Simulation summary

hybrid DFT (HSE06) run on aluminum nitride (AlN), Va_Al defect, charge -2, spin 1/2, about Cs symmetry, nucleus: Al with 4 N at 1.87 to 1.90 Å, 1.87 Å from the atom with the most spin, mean of 2 alike finished: ²⁷Al nuclear quadrupole coupling constant (NQCC) = 3.85 MHz, η_Q = 0.75, net spin within the atom's Voronoi cell = 0.000 electrons, site-projected net spin of s character (PAW sphere) = -0.003 electrons, PAW-sphere p spin population of the atom = -0.005 electrons, atomic d spin population ρ_d (PAW sphere) = 0.004 electrons
PBEsol on HSE06 geometries run on α-aluminum oxide (#167), Oᵢ defect, charge +1, spin 1/2, about C1 symmetry, nucleus: Al with 6 O at 1.75 to 1.94 Å, 1.76 Å from the atom with the most spin finished: ²⁷Al nuclear quadrupole coupling constant (NQCC) = -12.9 MHz, net spin within the atom's Voronoi cell = -0.003 electrons